1. Ti3Ta deposited on a-SiO2: r²SCAN with HSE06 band edges (remark: a learned potential made the glass; doubtful) hole barrier 5.395 eV
2. a-Ga0.9Ta0.1O1.6/ML MoSe2 interface: r²SCAN with hybrid band edges (remark: a learned potential made the glass; this method failed its lab check) electron barrier 0.039 eV, hole barrier 3.161 eV
3. Al (001)/MgTiO3 (10−14) (ilmenite type): r²SCAN+rVV10 with HSE06 band edges electron barrier 0.77 eV
4. ML PdSe2/Bi (01-12): r²SCAN+rVV10 with HSE06 band edges (remark: this method failed a lab check: a barrier's change between two contacts, against spectra) electron barrier 0.662 eV, hole barrier 1.583 eV
5. TaN (10-10) (P-62m) on tetragonal TeO2 (110): r²SCAN+rVV10 with HSE06 band edges (remark: this method failed a lab check: a barrier's change between two metals on one substrate) electron barrier 1.50 eV, hole barrier 2.63 eV
6. orthorhombic MgB4 (100) with a cubic InAs (111)A overlayer: r²SCAN+rVV10 with HSE06 band edges valence offset (film less substrate) -1.10 eV, conduction offset (film less substrate) -1.48 eV
7. cubic TiW (100) [bcc (100)] with a NaCl-type ThP (100) overlayer: r²SCAN+rVV10 work of separation 2.46 J/m², shortest distance across 2.50 Å, contact potential -0.94 eV
8. Fd-3m TiW(111) [bcc (111)] on Pm-3m NdB6(111): r²SCAN+rVV10 work of separation 3.39 J/m², shortest distance across 2.22 Å, contact potential -0.64 eV
9. Ir3Zr deposited on a-ZrO2: r²SCAN with HSE06 band edges (remark: a learned potential made the glass; doubtful) hole barrier 3.536 eV
10. P-3m1 HfTe2(0001) on P41212 TeO2(110): r²SCAN+rVV10 shortest distance across 3.53 Å, interface dipole 0.01 eV
11. Pnma NiGe(011) on Cmc21 Si2N2O(110): r²SCAN+rVV10 with HSE06 band edges (remark: this method failed a lab check: a barrier's change between two metals on one substrate) electron barrier 4.06 eV, hole barrier 2.60 eV
12. RuB2 on CdSe(0001): r²SCAN with HSE06 band edges (remark: this method failed its lab check) electron barrier -0.59 eV, hole barrier 2.01 eV
13. tetragonal PtS (101) with a trigonal CdAs2O6 (10-10) overlayer: r²SCAN+rVV10 work of separation 1.15 J/m², shortest distance across 1.55 Å, interface dipole 1.64 eV
14. tetragonal TiGa3 (001) with a body-centered cubic Mo (110) overlayer: r²SCAN+rVV10 work of separation 4.67 J/m², shortest distance across 2.59 Å, contact potential 0.38 eV
15. cubic Mg2Si (111) with a cubic LaN (100) overlayer: r²SCAN+rVV10 work of separation 1.23 J/m², shortest distance across 2.08 Å, interface dipole -0.92 eV
16. Ta2Ni on AlGaN2(000-1): r2SCAN interface energy 1.24 J/m²
17. C49-TiSi2/BP (110) interface: r²SCAN with HSE06 band edges (remark: this method failed a lab check: a barrier's change between two contacts on one III–V crystal; this method failed a lab check: a barrier's change between two nitrides or other such compounds on Si or Ge) electron barrier 1.17 eV, hole barrier 0.78 eV
18. crystalline Pt3Mo on amorphous HfO2 with 7 O/nm² between them: r²SCAN with HSE06 band edges (remark: a learned potential made the glass; doubtful) hole barrier 2.215 eV
19. orthorhombic PtO2 (100) with a tetragonal TaO2 (100) overlayer: r²SCAN+rVV10 shortest distance across 1.79 Å, interface dipole -2.03 eV
20. monoclinic Y2Si2O7 (110) with a cubic ZrRh3 (111) overlayer: r²SCAN+rVV10 (remark: this method failed a lab check: work of separation) work of separation 1.55 J/m²
21. α-CaF2 (111) with a monoclinic Gd3BiO3 (20-1) overlayer: r²SCAN+rVV10 work of separation 1.08 J/m², shortest distance across 2.25 Å, interface dipole 2.76 eV
22. tetragonal MgSiAs2 (110) with a cubic GaAs (110) overlayer, coincidence cell 2: r²SCAN+rVV10 with HSE06 band edges (remark: this method missed its lab check) valence offset (film less substrate) 0.59 eV, conduction offset (film less substrate) 0.14 eV
23. LaC2/Si (110) interface: r2SCAN interface energy 0.71 J/m²
24. cubic CdS (110) with a tetragonal CuGaTe2 (110) overlayer: HSE06 valence offset (film less substrate) 1.74 eV
25. tetragonal AgInS2 (101) with a tetragonal CdGeAs2 (101) overlayer, coincidence cell 2: r²SCAN+rVV10 work of separation 0.68 J/m², shortest distance across 2.55 Å, interface dipole -1.10 eV
26. fcc Ni (110) with a cubic HfO2 (110) overlayer: r²SCAN+rVV10 (remark: this method missed its lab check) static permittivity of the film's bulk crystal along the normal 31.9, electronic permittivity of the film's bulk crystal along the normal 4.93
27. HfSSe/PdSe2 vdW heterojunction: r²SCAN+rVV10 with HSE06 band edges (remark: this method failed a lab check: barrier for holes) hole barrier from the lower sheet into the upper 0.198 eV
28. amorphous Sc0.9Ga0.1O1.5 on GaN: dielectric-dependent PBE0 (remark: a learned potential made the glass) calculated insulator gap 5.910 eV
29. As_Ge at the NiGe(001)/Ge(001) interface, areal density 1.03 × 10¹⁴ cm⁻²: r2SCAN (remark: the contact is strongly strained; an idealized interface; this method failed its lab check) energy relative to the main interface site (in place of Ge, in the interior of Ge) 1.01 eV, energy relative to the main interface site (in place of Ge, in the seventh atomic layer of Ge) 0.79 eV, energy relative to the main interface site (in place of Ge, in the third atomic layer of Ge) 0.32 eV, energy relative to the main interface site (in place of Ge, in the second atomic layer of Ge) 0.13 eV, energy relative to the main interface site (in place of Ge, in the first atomic layer of Ge) 0.00 eV, energy relative to the main interface site (in place of Ge, in the interior of NiGe) 0.51 eV
30. tetragonal AgLaOS (001) with a cubic GeTe (100) overlayer: r²SCAN+rVV10 shortest distance across 2.70 Å, interface dipole 0.05 eV
31. Au (001)/Y2SiO5 (−111) (X2 oxyorthosilicate type): r²SCAN+rVV10 (remark: this method failed a lab check: a work of adhesion's change between two substrates) work of separation 1.06 J/m², work of adhesion (at most twice the metal's surface energy) 1.06 J/m², contact angle 104 degrees
32. monoclinic Ta2Te3 (20-1) on 4H SiC (11-20): r²SCAN+rVV10 with HSE06 band edges (remark: this method failed a lab check: a barrier's change between two metals on one substrate) electron barrier 1.79 eV, hole barrier 1.35 eV